Calculated properties

PET-OMat-S (machine-learned potential) gives MnInSn (Pmmm) an elastic Debye temperature of 219.8 K.
DFT (LDA) gives SrIrGe2 (R-3m) an elastic Debye temperature of 239.5 K.
DFT-PBEsol gives Sr₂Sc (R-3m) an elastic Debye temperature of 153.0 K.
DFT-PBEsol gives MgCdO₂ (Pmmn) an elastic Debye temperature of 503.8 K.
DFT-PBEsol gives Mg₄GeSiO₈ (P3m1) an elastic Debye temperature of 635.4 K.
DFT-PBEsol predicts that InGa₄PSb₄ (I-4) has an elastic Debye temperature of 262.2 K.
hybrid DFT (HSE06) gives IrPtAl₂ (P4/mmm) an elastic Debye temperature of 409.7 K.
hybrid DFT (HSE06) gives Ti₂TaAl₃ (Cmmm) an elastic Debye temperature of 493.6 K.
BEEF-vdW gives MgTiIrRh (F-43m) an elastic Debye temperature of 398.4 K.
DFT (r2SCAN) gives Y₂Rh₂Cu (Immm) an elastic Debye temperature of 264.6 K.
DFT-PBEsol gives Ca₄BiTe₂I (I4/mmm) an elastic Debye temperature of 220.0 K.
DFT-PBEsol predicts that Sc₂SbSe (P4/mmm) has an elastic Debye temperature of 340.5 K.
DFT-PBEsol predicts that TaZnGaSi (I-4m2) has an elastic Debye temperature of 401.8 K.
DFT-PBEsol predicts that Al5Bi3Se3 (Pmm2) has an elastic Debye temperature of 188.5 K.
DFT-PBEsol predicts that BaCa₂Bi₂ (P-3m1) has an elastic Debye temperature of 168.2 K.
SevenNet-l3i5 (machine-learned potential) predicts that NaLaHfSnO₆ (R3) has an elastic Debye temperature of 424.5 K.
SevenNet-0 (machine-learned potential) predicts that CuAuMg₆Zn₄ (Imm2) has an elastic Debye temperature of 180.4 K.
DFT-PBEsol gives Zr4CN2O (P2/m) an elastic Debye temperature of 642.4 K.
DFT-PBEsol predicts that La₂YAlO₆ (R-3) has an elastic Debye temperature of 407.9 K.
DFT-PBEsol predicts that K₂TeI₄ (I4/mmm) has an elastic Debye temperature of 105.4 K.
DFT-PBEsol gives Ni4CuAgAl6 (C2/m) an elastic Debye temperature of 456.1 K.
DFT-PBEsol gives Ba₂ZnO₂ClBr (I4mm) an elastic Debye temperature of 252.2 K.
PET-OMAD-S (machine-learned potential) predicts that BeCuAuSiSe4 (I-4) has an elastic Debye temperature of 263.1 K.
DFT-PBEsol predicts that NbRuMo (P3m1) has an elastic Debye temperature of 411.2 K.
DFT-PBEsol predicts that SrGe₂Te₃ (P-3m1) has an elastic Debye temperature of 250.6 K.
GFN1-xTB (tight binding) predicts that Sn₂GeSi₅ (Cmm2) has an elastic Debye temperature of 326.8 K.
DFT (LDA) gives Ga2AlBN4 (P-42m) an elastic Debye temperature of 823.9 K.
DFT (r2SCAN) gives W3Mo (P4/mmm) an elastic Debye temperature of 394.5 K.
DFT (r2SCAN) predicts that HgSO₄ (Pmn2₁) has an elastic Debye temperature of 263.1 K.
DFT-PBEsol gives Rh₅Al₃ (Cmmm) an elastic Debye temperature of 428.3 K.
BEEF-vdW predicts that ScRh₂Cu (P4/mmm) has an elastic Debye temperature of 332.7 K.
DFT-PBEsol gives MgPb₃Sn₂Te₆ (P3m1) an elastic Debye temperature of 198.2 K.